Computed values

SnO2 [P3121], (0001) surface, 10.4 Å film; RPBE; E$_{vac}$ − E$_{VBM}$: 6.97 eV; vs expt.: SnO2 (P42/mnm): ionisation energy 7.9 eV
CdI2-type tin diselenide, two-dimensional crystal, 1 layer thick; PBE+D3(BJ); E$_{vac}$ − E$_{VBM}$: 5.96 eV
ordered Hg$_{0.5}$Zn$_{0.5}$S$_{0.5}$Se$_{0.5}$(11$\bar{2}$0) slab [R3m], 8.3 Å thick film; PBE; E$_{vac}$ − E$_{VBM}$: 5.76 eV
ZnO [F-43m], (110) surface, 11.3 Å film; r2SCAN; E$_{vac}$ − E$_{VBM}$: 6.10 eV; vs expt.: ZnO (P63mc): ionisation energy 7.82 eV (photothreshold)
GeSi2 [P3m1], (11-20) surface, 7.8 Å film, hydrogen-capped; HSEsol; E$_{vac}$ − E$_{VBM}$: 5.07 eV
NaCl-type thallium iodide(001) slab, 14.2 Å thick film; revPBE; E$_{vac}$ − E$_{VBM}$: 5.43 eV; vs expt.: TlI (Cmcm): ionisation energy 5.6 eV (photoelectric emission)
MgSiN2 [R3m], (11-20) surface, 9.2 Å film; PBE+D3; E$_{vac}$ − E$_{VBM}$: 4.66 eV
Ge2STe [Cm], (010) surface, 12.1 Å film; r2SCAN; E$_{vac}$ − E$_{VBM}$: 5.15 eV
ordered Sc$_{0.8}$In$_{0.2}$N(110) slab [I4/mmm], 4.5 Å thick film; PBEsol; E$_{vac}$ − E$_{VBM}$: 3.75 eV
FeAsCl(010) slab [Pmn2$_1$], 11.4 Å thick film; PBEsol (remark: doubtful); E$_{vac}$ − E$_{VBM}$: 4.87 eV
SnSi2Ge3 [P3m1], (11-20) surface, 8.1 Å film, hydrogen-capped; LDA; E$_{vac}$ − E$_{VBM}$: 4.41 eV
chalcopyrite CuGaTe2 [I-42d], (110) surface, 6.4 Å film; WC; E$_{vac}$ − E$_{VBM}$: 4.86 eV
Al4As3Sb [Cm], (010) surface, 8.3 Å film; HSE06@PBE; E$_{vac}$ − E$_{VBM}$: 5.57 eV
AlBNSb(11$\bar{2}$0) slab [P3m1], 6.8 Å thick film; vdW-DF-cx; E$_{vac}$ − E$_{VBM}$: 4.50 eV
corundum-type In2O3 [R-3c], (0001) surface, 7.3 Å film; PBEsol; E$_{vac}$ − E$_{VBM}$: 6.74 eV; vs expt.: In2O3 (Ia-3): ionisation energy 8.15 eV
ordered Sn$_{0.5}$Ge$_{0.5}$O$_2$(100) slab [P$\bar{4}$2$_1$m], 6.9 Å thick film; PBE; E$_{vac}$ − E$_{VBM}$: 7.82 eV
BiSb$_3$Se$_2$Te$_4$ [Cm], two-dimensional crystal, 2-layer; HSE06 (remark: doubtful); E$_{vac}$ − E$_{VBM}$: 5.08 eV
InGaAsBi(11$\bar{2}$0) slab [R3m], 4.4 Å thick film; PBEsol; E$_{vac}$ − E$_{VBM}$: 4.72 eV
Sr$_2$PdO$_3$, slab cut parallel to the (001) plane, thickness ≈ 13 Å, Ba substituted for the outermost Sr; rev-vdW-DF2; E$_{vac}$ − E$_{VBM}$: 2.38 eV
bismuth antimonide(11$\bar{2}$0) slab [R3m], 11.1 Å thick film; HSE06 (remark: doubtful: the step to a band edge, which was taken from another method's bands, may not hold here); E$_{vac}$ − E$_{VBM}$: 4.43 eV
orthorhombic tin monosulfide [Pnma], two-dimensional crystal, 2-layer; r2SCAN+rVV10; E$_{vac}$ − E$_{VBM}$: 4.56 eV; vs expt.: SnS (Pnma): ionisation energy 4.71 eV (single crystal, 300 K, XPS)
tetragonal ZrOS [P4/nmm], (100) surface, 14.4 Å film; LDA; E$_{vac}$ − E$_{VBM}$: 6.26 eV
antimony trisulfide [C2/m], two-dimensional crystal, 1 layer thick; HSE06@PBE; E$_{vac}$ − E$_{VBM}$: 6.52 eV
r-BN [R3m], sheet, 2 layers; LDA (remark: doubtful); E$_{vac}$ − E$_{VBM}$: 6.27 eV